[CAM-B3LYP] Zn3InAlSeS5 (R3) (remark: doubtful: it includes the strain energy of another functional's geometry): mixing energy relative to Zn3InAlSe6 and Zn3InAlS6 in the R3 structure = 0.483 meV per atom